According to HSE06, alpha-quartz SiO₂ has a lowest optical phonon frequency at Γ (imaginary shown as negative) of 120.4 cm-1. According to LDA+SOC, CaGeF4 [Amm2] (remark: doubtful) has a hole effective mass (harmonic mean over directions) of 3.144 m_0. According to HSE06, Cd₄As₅P₃ [P2] (remark: doubtful: it includes the strain energy of another functional's geometry) has an E_mix (ref. CdAs₂ and CdP₂, both I4122) of 18.47 meV/atom. At the r²SCAN level, Bi₂Ge₂O₇ [C2/m] (at 12 GPa) shows a lowest optical phonon frequency at Γ (imaginary shown as negative) of 78.96 cm-1, an average ε∞ of 4.843 and a n_avg (long-wavelength limit, mean over directions) of 2.201. At the HISS level, In₂AlNAs₂ [I4̄m2] shows a calculated minimum direct energy gap of 0.500 eV and a hole effective mass (harmonic mean over directions) of 0.167 m_0. According to HSE06, Ba₂IrPdO₆ [Fm3̄m] (on the lattice of Ba2IrNiO6) (remark: doubtful) has a calculated energy gap of 0.6 eV. According to HSE12, W₂CuAl [Pmmm] has a calculated energy gap of 0.0 eV. At the HSE06 level, PbSnTeSe [P2₁/m] (+1.2% shear strain between [100] and [010]) shows a calculated minimum direct energy gap of 0.554 eV. According to SevenNet-l3i5 (machine-learned potential), Ge₄Se₃Te [Cmmm] has an average volume per atom of 24 Å³/atom. At the GGA-PBEsol level, Y₃Te₂Se [P3̄m1] shows a ΔHf of -1.5 eV atom⁻¹. At the HSE06 level, Ga₃Al₃P₄Bi₂ [Pmm2] shows a calculated energy gap of 0.9 eV. At the r²SCAN+D3(BJ) level, PtCl₃I [C2/m] shows a calculated minimum direct energy gap of 0.640 eV.